Within WC, anti-Ruddlesden–Popper Ca4As2O is found to have a theoretical VBM–CBM gap of 1.21 eV.
CuPt-type In0.5Al0.5P was studied in DFT (PBEsol), where its highest phonon frequency at q = 0 for the cell used in the calculation equals 418.1 cm^-1.
Within PET-MAD-S 1.6+D3(BJ) (machine-learned potential), YSc5N6 (yttrium scandium nitride) (P2/m) is found to have an average volume per atom of 11.7 Å³ per atom.
Within DFT (PBE), the point defect Va_Ca⁰ in CaGa2Sb2 (calcium gallium antimonide) (R-3m) (35-atom cell, from the pure elements) is found to have an energy of formation of 2.26 eV.